- 1T-titanium(IV) sulfide: r2SCAN+D4 computed minimum direct band gap 0.63 eV
- CsScTe2 [P63/mmc]: DFT-HSE06 computed minimum direct band gap 2.19 eV